[r²SCAN+rVV10] Br2 Cl2 Si1 [P2₁/c, #14]: shear modulus of elasticity = 5 GPa, elastic modulus = 11 GPa
[r²SCAN] HfCuGe [I4/mmm]: elongation of the Wulff polyhedron = 1.06, equilibrium morphology flatness = 1, mean specific surface energy of the Wulff polyhedron = 1.59 J/m2, energy of formation for a particle 5 nanometres in size = -0.334 eV/atom, sphericity (Wulff construction) = 0.88
[optB86b-vdW] ZrTiTe4 [P2/m], (001) surface: E_vac − EF = 5.05 eV
[r²SCAN+U] scandium vanadium oxide Sc₇V₉O₂₄ [P1, #1] (remark: the magnetic order is undecided): magnetic moment = 0.45 μ_B/atom
[r²SCAN+rVV10] beta-ZrNI: calculated VBM–CBM gap = 0.97 eV
[r²SCAN] MgZr2O5 [Cmcm]: volume per atom = 13.5 Å³ per atom
[r²SCAN+U] strontium copper vanadium oxide Sr₇Cu₈VO₁₆ [Imm2, #44]: magnetic moment = 0.06 μ_B/atom
[HSE06] S1 Sb1 [Pbcn, #60]: calculated minimum vertical gap between the valence and conduction bands = 1.13 eV